compound, symmetry, case, theory, result, measured
Th4MoReC4, Cm, -, r²SCAN, density ρ 11.24 g cm⁻³; crystal binding energy relative to isolated atoms 7.00 eV atom⁻¹; total DOS at the Fermi energy 0.59 per eV per atom, -
molybdenum(IV) sulfide (MoS2), "P6_3/mmc, No. 194", -, r²SCAN, density ρ 4.66 g cm⁻³; crystal binding energy relative to isolated atoms 4.82 eV atom⁻¹, "density 4.998 g/cm³ (molybdenite, 299 K), cohesive energy 5.18 eV per atom"
D0a Cu3Al, -, -, r²SCAN, density ρ 7.50 g cm⁻³; energy relative to competing phases -2 meV atom⁻¹; crystal binding energy relative to isolated atoms 4.02 eV atom⁻¹; total DOS at the Fermi energy 0.32 per eV per atom, -
K2PdSeS, "C2/m, No. 12", -, r²SCAN+rVV10, density ρ 3.92 g cm⁻³; energy relative to competing phases 6 meV atom⁻¹; crystal binding energy relative to isolated atoms 3.48 eV atom⁻¹, -
thorium titanate (ThTi2O6), "C2/m, No. 12", -, r²SCAN+rVV10, density ρ 6.12 g cm⁻³; energy relative to competing phases 10 meV atom⁻¹; crystal binding energy relative to isolated atoms 7.37 eV atom⁻¹, "density 6 g/cm³ (β, brannerite, single crystal, directly measured)"
ThCoB, P4/nmm, -, r²SCAN, density ρ 10.23 g cm⁻³; energy relative to competing phases 25 meV atom⁻¹; crystal binding energy relative to isolated atoms 6.00 eV atom⁻¹; total DOS at the Fermi energy 0.46 per eV per atom, -
SrPt5, P6/mmm, -, r²SCAN, density ρ 15.64 g cm⁻³; total DOS at the Fermi energy 0.52 per eV per atom, density 16.14 g/cm³ (Cu5Ca type)
Sr2Cu2Ga, "R-3m, No. 166", -, r²SCAN, density ρ 4.42 g cm⁻³; energy relative to competing phases 18 meV atom⁻¹; crystal binding energy relative to isolated atoms 3.07 eV atom⁻¹; total DOS at the Fermi energy 0.58 per eV per atom, -
YSc2Se3Cl3, "P2/c, No. 13", -, r²SCAN+rVV10, density ρ 3.73 g cm⁻³; energy relative to competing phases 28 meV atom⁻¹; crystal binding energy relative to isolated atoms 5.03 eV atom⁻¹, -
PaRu2Ga, "P4/mmm, No. 123", -, r²SCAN, density ρ 12.58 g cm⁻³; crystal binding energy relative to isolated atoms 6.09 eV atom⁻¹; total DOS at the Fermi energy 0.221 per eV per atom, -
CaMgS2, "R-3m, No. 166", NSP calculation, r²SCAN, density ρ 2.63 g cm⁻³; crystal binding energy relative to isolated atoms 4.47 eV atom⁻¹, -
La4Ga3, "I-43d, No. 220", -, r²SCAN, density ρ 6.14 g cm⁻³; energy relative to competing phases 78 meV atom⁻¹; crystal binding energy relative to isolated atoms 4.00 eV atom⁻¹; total DOS at the Fermi energy 0.86 per eV per atom, -